Task: estimate the r²SCAN+rVV10 result for RuO4 adsorbed on a full inhibitor layer of (dimethylamino)dimethyl(octyl)silane (bound by SiMe2(nOct)(NMe2) → SiC12H28N* + ½ H2; 1.3 per nm²), less one molecule per cell, on clean Cu(111) surface (1.48 nm² of surface per supercell).
Answer: shortest distance from the molecule's O to the surface's Cu 1.97 Å, height of the precursor's Ru above the undisturbed layer's top heavy atom -2.2 Å and net Bader charge of the adsorbed molecule -2.07 e

Task: estimate the CCSD(T)//ωB97X-D3(BJ) result for the gas-phase dissociative electron attachment e⁻ + InHEt2 → InHEt + C2H5⁻ (remark: not checked against measurements).
Answer: thermochemical threshold energy at 0 K 2.72 eV

Task: estimate the rev-vdW-DF2//r²SCAN+rVV10 result for MeCHO adsorbed on amorphous SiO2 with 4.1 Si-CH3 per nm² (coverage 0.69 per nm², reacted: C3H7O (with CH3 from the surface, on Si)) (remark: not checked against measurements; one small patch, and a learned potential made the glass; other products may be lower).
Answer: reactive adsorption energy from the gas (negative if exothermic) -1.81 eV

Q: What does ωB97M-V//ωB97X-D3(BJ) give for the gas-phase electron-impact dissociative ionization Mo(CO)5(N2) + e⁻ → CO⁺ + Mo(CO)4(N2) + 2e⁻ (remark: not checked against measurements)?
A: The thermochemical threshold energy at 0 K is 15.73 eV.

Task: estimate the B2GP-PLYP-D3(BJ)//ωB97X-D3(BJ) result for the gas-phase dissociative ionization e⁻ + SnCl3(SMe) → SnCl3⁺ + SMe + 2 e⁻ (remark: not checked against measurements).
Answer: thermochemical threshold energy at 0 K 11.43 eV

Task: estimate the ωB97M(2) with measured sublimation enthalpies and rev-vdW-DF2's formation energy of the solid result for the reaction Co(CO)4(g) + 4 SiH3Cl(g) → CoSi2(s) + 2 SiCl2(g) + 4 CO(g) + 6 H2(g) (remark: the same calculation in ωB97M-V missed its lab check).
Answer: reaction enthalpy at 298 K 4.09 eV

Task: estimate the HSEsol result for the W(In)-V(Ga) associate in IGZO (InGaZnO4) (P2/m, monoclinic) (cations ordered, energetically most favourable configuration at each charge) (remark: the supercell may bias an open shell's anisotropy; not checked against measurements).
Answer: lowest principal value of the elastic dipole (positive if it expands the crystal) (charge +2, Fermi level at the valence band top) -1.3 eV, middle principal value of the elastic dipole (positive if it expands the crystal) (charge +2, Fermi level at the valence band top) 2.4 eV and highest principal value of the elastic dipole (positive if it expands the crystal) (charge +2, Fermi level at the valence band top) 9.6 eV

Q: What does HSE06 give for Zn on W's site in 2H-WSe2 (P63/mmc) (with the pure elements as reservoirs) (remark: a hybrid suits this metal reservoir poorly; not checked against measurements)?
A: The formation energy with Fermi level in mid gap is 3.96 eV, the most stable charge with Fermi level in mid gap is -1 e, the formation energy with Fermi level at valence band top (charge 0) is 4.38 eV, the formation energy with Fermi level at valence band top (charge -1) is 4.71 eV and the formation energy with Fermi level at valence band top (charge -2) is 5.87 eV.